Computed values

r2SCAN ΔSCF on r2SCAN+rVV10 geometries gives a surface Zn atom (bonded to 3 O, and to P of the adsorbate; 1.6 Å below the adsorbate-free surface's top heavy atom) beside intact adsorbed PH3 on bare amorphous InGaZnO4 (coverage 0.86 per nm²) (remark: its lab check passed, but had no case like this; one small patch, and a learned potential made the glass; its calibration, in a metal, may not carry over) a Zn 2p3/2 BE (vs. E_vac of the adsorbate-free surface, one-point calibration to experiment) of 1027.71 eV.